DFT results

- Mg5ZnO6 (space group P-3m1): mTASK calculated band gap 5.50 eV
- CsCl-type RuSi (space group Pm-3m): PET-OMAD-S (machine-learned potential) shear modulus (Hill average) 113.6 GPa, Young's modulus (Hill average) 295.8 GPa, elastic constant C11 455.3 GPa, elastic constant C12 146.8 GPa, elastic constant C44 92.35 GPa, highest zone-centre vibration of the computed cell 313.3 cm⁻¹
- CdO<sub>3</sub>Zn<sub>2</sub> (space group #36): PBEsol (remark: without LO-TO splitting) highest zone-center phonon frequency 538 cm⁻¹
- Co<sub>4</sub>HfPt (space group #216): r2SCAN net magnetic moment 1.13 μB per atom
- B2 RuV (space group #221): LDA density of states within about 0.2 eV of the Fermi level 1.569 states/eV per atom, mean Fermi velocity 3.179 10⁵ m/s
- InPt<sub>2</sub>SbTi<sub>2</sub> (space group #122): r2SCAN (remark: doubtful) mean electron effective mass 0.73 electron masses
- K<sub>3</sub>Se<sub>4</sub>V (space group #217): PET-OMat-S (machine-learned potential) (remark: without LO-TO splitting) highest zone-center phonon frequency 351 cm⁻¹
- hexagonal Fe<sub>3</sub>Sn, +2.4% biaxial strain in the (0001) plane: HSE06 density of states within about 0.2 eV of the Fermi level 0.309 states/eV per atom, spin polarisation near the Fermi level -22.25 %, largest spin moment on one atom 3.112 μB, energy relative to the unstrained cell 8.002 meV/atom, mean in-plane stress, positive in tension 3.555 GPa [measured: unstrained Fe3Sn (D0_19, P63/mmc): ordered moment = 2.27 μB (for Fe, 77 K)]
- Cd<sub>4</sub>PbSeTe<sub>4</sub> (space group #139), on the lattice of PbSn4SeTe4: r2SCAN (remark: without LO-TO splitting) highest zone-center phonon frequency 105 cm⁻¹
- Cd2Si2P3As (space group C2): r2SCAN formation energy -0.27 eV per atom
- CuGeLu (space group #186): HSE06 density of states within about 0.2 eV of the Fermi level 0.091 states/eV per atom, shear modulus (Hill average) 67.77 GPa, Young's modulus (Hill average) 164.9 GPa, elastic constant C11 201.2 GPa, elastic constant C12 67.77 GPa, elastic constant C13 55.57 GPa
- Al<sub>3</sub>As<sub>2</sub>Sb (space group #119), -3% biaxial strain in the (001) plane: HSE06 calculated smallest direct gap 1.928 eV
- S<sub>2</sub>Se<sub>4</sub>Sn<sub>3</sub> (space group #156): r2SCAN+D3(BJ) (remark: without LO-TO splitting) highest zone-center phonon frequency 325 cm⁻¹
- AlAs<sub>4</sub>BGaIn (space group #82), on the lattice of InGaAlBP4: r2SCAN lowest optical phonon at the zone centre (negative if imaginary) 75.65 cm⁻¹
- NaBiZr2O6 (space group Imm2): sX-LDA calculated smallest direct gap 4.229 eV
- AlB<sub>2</sub>InP<sub>3</sub>Sb (space group #25): HSE06 volume 18.4 Å³ per atom